Q: What does ωB97X-D3(BJ) give for the transition state of the gas-phase ligand exchange Co(acac)2 + AlH(CH3)2 → CoH(acac) + Al(acac)(CH3)2 (quartet path, step 1 of 2; acac: acetylacetonate)?
A: The r(Co–O) of the scissile bond is 1.99 Å, the Mayer bond order for the cobalt–oxygen bond that undergoes cleavage in the reaction is 0.77, the r(Al–H) of the scissile bond is 1.62 Å, the Mayer bond order for the aluminum–hydrogen bond that undergoes cleavage in the reaction is 0.91, the r(Co–H) for the bond made in the reaction is 2.74 Å and the Mayer bond order of the new Co–H bond made by the reaction is 0.05.